Simulation summary

With perturbation theory (r²SCAN), we obtain for Na2SO3 [P-3] an electronic contribution to the dielectric constant as entered in AMSET of 2.4.
Calculations on Mg2ZnSe2S [Cmc21] with perturbation theory (r²SCAN) yield an electronic contribution to the dielectric constant as entered in AMSET of 4.6.
With perturbation theory (r²SCAN), we obtain for zircon-type TaBO4 an electronic contribution to the dielectric constant as entered in AMSET of 4.8.
Calculations on Y3GaS6 [Cmc21] with perturbation theory (r²SCAN) yield an electronic contribution to the dielectric constant as entered in AMSET of 5.9.
Calculations on Cu2GaAlTe2S2 [C2] with perturbation theory (r²SCAN) yield an electronic contribution to the dielectric constant as entered in AMSET of 8.5.
Calculations on spinel MgSc2Te4 with perturbation theory (r²SCAN) yield an electronic contribution to the dielectric constant as entered in AMSET of 8.3.
With perturbation theory (r²SCAN), we obtain for Cu2BeGeTe4 [I-4] an electronic contribution to the dielectric constant as entered in AMSET of 14.0.
With perturbation theory (r²SCAN), we obtain for Ag2ZnSiS4 [Pc] an electronic contribution to the dielectric constant as entered in AMSET of 5.8.
Calculations on In2Sb4S9 [P-3c1] with perturbation theory (r²SCAN) yield an electronic contribution to the dielectric constant as entered in AMSET of 12.5.
With perturbation theory (r²SCAN), we obtain for Ba4In6O13 [Iba2] an electronic contribution to the dielectric constant as entered in AMSET of 4.3.
With perturbation theory (r²SCAN), we obtain for Ca3HgO4 [Pmmn] an electronic contribution to the dielectric constant as entered in AMSET of 4.1.
Calculations on ordered AgInTe1.5S0.5 [C2] (temperature: 600, bands: hse06, carriers: electrons, doping: 19) with perturbation theory (r²SCAN) yield an electronic contribution to the dielectric constant as entered in AMSET of 9.0.